Calculations on Zr4O4TeS3 (No. 107) with LMBJ (remark: doubtful) yield an electron effective mass of 0.50 m0. Calculations on CaB2F8 (P-3m1) with r²SCAN+rVV10 yield an electron effective mass of 0.77 m0. With BLYP+D3(BJ), we obtain for Li4Sr4Bi3Sb (I4mm) (-0.75% uniaxial strain along [100]) (remark: doubtful) an electron effective mass of 0.51 m0. With DFT-LDA, we obtain for WO3 (P21/c) an electron effective mass of 0.47 m0. With DFT-LDA, we obtain for Cu3VSe2Te2 (R3m) (remark: doubtful) an electron effective mass of 1.56 m0. With DFT (r2SCAN), we obtain for TlAg2BiCl6 (No. 148) an electron effective mass of 0.69 m0. Calculations on HfO2 (Pca21) with BLYP yield an electron effective mass of 1.94 m0. With DFT (PBEsol), we obtain for Y2O2Te (No. 139) ((110)-plane biaxial strain: +1%) (remark: doubtful) an electron effective mass of 1.90 m0.